Computed values

amorphous HfO2 sandwiched between TiN(001) electrodes with 5.2 additional O atoms/nm², O atom (bonded to 3 Hf at 2.01 to 2.29 Å; 4.2 Å into the amorphous HfO2 from the electrode's outer plane) in a stack by PBEsol ΔSCF on r²SCAN geometries (remark: atoms' shifts narrowly missed their lab check; one small model of the interface; the stack has a lower, rebuilt form; the shift's zero is unsure by a few tenths of an eV) => oxygen 1s binding energy minus its average over the amorphous HfO2 region 3 to 5.5 Å away from the metal 0.29 eV, initial-state O 1s binding-energy shift, referenced to the average in the a-HfO2 at 3–5.5 Å from the metal 0.27 eV, electronic relaxation contribution to the O 1s BE shift vs. the average over oxygen atoms 3 to 5.5 Å from the metal in amorphous HfO2 0.02 eV
HfO2/nitrided-SiO2 gate stack on Si(001), O atom (bonded to 2 Si at 1.69 to 1.75 Å and 1 Hf at 2.31 Å; 0.2 Å into the amorphous SiO2 from the SiO2/HfO2 interface nearest the channel's lower face) in a stack by HSE06 ΔSCF (remark: atoms' shifts narrowly missed their lab check; one small model of the interface) => O 1s BE shift (vs. mean line inside the a-SiO2 on top of the channel) 0.60 eV